DFT results

LDA run on SrCaBi2O6 (R3) (remark: doubtful: it includes the strain energy of another functional's geometry) finished: ΔE_mix vs. R-3 SrBiO3 and R-3 CaBiO3 = 4.050 meV per atom